SrBaH2N2 (Amm2); r²SCAN+D3(BJ); one-third of the trace of the high-frequency dielectric tensor 4.185; static refractive index n(0) averaged over directions 2.046
RbCdP (P63/mmc); LDA; volume 27.8 Å3/atom
Ca2SrP2 (P-3m1); r²SCAN; E_form -1.34 eV/atom
Pb6S2Te3Se (Amm2); PET-MAD-S 1.6 (machine-learned potential); volume 31.7 Å3/atom